Computed values

We ran LAK on r2SCAN geometries on an O atom (bonded to 2 In, 1 Ga and 1 Zn; 3.80 Å from the defect) at an O vacancy holding one H (charge -1; as H on metal; the missing O was bonded to 1 In and 3 Zn; nearest metals In at 1.4 Å, Zn at 2.2 Å, Zn at 2.4 Å, Zn at 3.0 Å and In at 3.2 Å) in amorphous InGaZnO4 (remark: such values missed their lab check; a learned potential made the glass; metals trap two of the electrons, and in HSE06 such forms are almost never as stable as charge +1; includes a lasting rearrangement of the glass) and found that its C_Q(¹⁷O) is 2.22 MHz.